Simulation summary

[MACE-MPA-0 (machine-learned potential)] Ge2N2O [Cmc21], +2% uniaxial strain along [010]: energy relative to the unstrained cell = 1.877 meV/atom, uniaxial stress, positive in tension = 2.095 GPa
[r2SCAN meta-GGA] GaCu6Ge [P-6m2]: volume = 12.3 Å³ per atom